First-principles data

Q: What does PBEsol give for tetragonal Ti$_{2}$IrNiCu$_{2}$Al$_{2}$ [P$\bar{4}$m2]?
A: The DOS within ~0.4 eV of E$_{F}$ is 0.569 states/eV per atom.

Q: What does PBEsol give for the (11-20) surface of CsKCd2Sb2 [P-3m1] (4.8 Å film)?
A: The electron affinity (EA) is 2.23 eV.

Task: estimate the PBEsol result for monoclinic NaAuS$_{2}$O$_{8}$ [P2$_{1}$/c].
Answer: theoretical energy gap between occupied and unoccupied states 2.018 eV

Task: estimate the RS-DDH result for an In-on-Si substitution ($\mathrm{In_{Si}}$) in monoclinic SiWO$_{5}$ [C2/c] (1 in every 4 substituted).
Answer: net magnetic moment of the simulation cell (spin only) 1 Bohr magnetons and largest on-site spin moment 0.166 Bohr magnetons

Q: What does PBEsol give for Sc substituting for Hf (3-fold site) in Hf5Co2Sb [Fmmm] (1 in 20) (remark: doubtful: it relaxed to a cell whose proportions differ from the given one's by over 8%)?
A: The DOS within ~0.4 eV of E$_{F}$ is 1.058 states/eV per atom.

Q: What does HISS+SOC give for a cubic ScHfIrPd(110) slab [F$\bar{4}$3m] (t$_{film}$ = 11.5 Å)?
A: The theoretical E$_{gap}$ is 0.00 eV.

Q: What does HSE06 give for a tetragonal HfCoPt$_{2}$(100) slab [I4/mmm] (t$_{film}$ = 5.8 Å)?
A: The theoretical E$_{gap}$ is 0.00 eV.

Task: estimate the PBEsol result for a (100) surface slab of Ta$_{2}$WB$_{2}$ (≈12-Å-thick layer with the outermost Ta substituted by Nb, indices in the ordered crystal's lattice basis).
Answer: nearest-neighbor distance averaged over all atoms 2.173 Å, out-of-plane distance between the outermost atoms 10.97 Å and first-neighbor distance from a substitutional site to the film's host atoms 2.314 Å

Q: What does vdW-DF-cx give for a tetragonal Rb$_{4}$KI$_{5}$(110) slab [I4/mmm] (t$_{film}$ = 14.5 Å)?
A: The theoretical smallest valence-to-conduction band gap at the same k-point is 3.767 eV.

Task: estimate the PBEsol result for a neutral Cu interstitial in RbGaF3 [P1] (30-atom cell, from the pure elements) (remark: doubtful: two programs disagree under PBEsol).
Answer: energy of formation 2.68 eV

Q: What does r²SCAN give for a neutral vacant Bi site ($\mathrm{Va_{Bi}}$) (site 1 of 2) in rhombohedral CaBi$_{2}$ZrO$_{6}$ [R3] (supercell of 30 atoms)?
A: The net magnetic moment of the simulation cell (spin only) is 1 Bohr magnetons and the largest on-site spin moment is 0.311 Bohr magnetons.

Q: What does PBEsol give for tetragonal Co$_{4}$CuNi$_{3}$P$_{4}$ [I$\bar{4}$2m]?
A: The cell volume per atom is 10.7 Å³/atom.